{"formula": "GaAs (gallium arsenide)", "sg": "F-43m", "case": "As-site vacancy at the (110)-plane antiphase boundary, after sliding sideways from the ideal structure, charge +1, relative to its site in the bulk", "xc": "r²SCAN (VASP)", "remark": "not checked against measurements; the reference site may not be converged", "site energy at 1.1 Å from the fault center with 1 As and 3 Ga neighbors [eV]": -0.943, "site energy at 3.0 Å from the fault center with 4 Ga neighbors [eV]": -0.200, "site energy at 5.0 Å from the fault center with 4 Ga neighbors [eV]": -0.023, "site energy at 7.0 Å from the fault center with 4 Ga neighbors [eV]": -0.069}
{"formula": "Si (silicon)", "sg": "Fd-3m", "case": "As substituting for Si at an intrinsic stacking fault (ISF) on (111), charge 0, with its carrier, as in a heavily doped crystal, relative to its site in the bulk", "xc": "r²SCAN (VASP)", "remark": "not checked against measurements; may be wrong, to judge by measurements", "E_site at d = 0.4 Å from the fault center (hexagonal layer) [eV]": -0.044, "E_site at d = 2.8 Å from the fault center (hexagonal layer) [eV]": 0.007, "E_site at d = 3.6 Å from the fault center (cubic layer) [eV]": -0.011, "E_site at d = 5.9 Å from the fault center (cubic layer) [eV]": 0.012, "E_site at d = 9.8 Å from the fault center (cubic layer) [eV]": -0.001}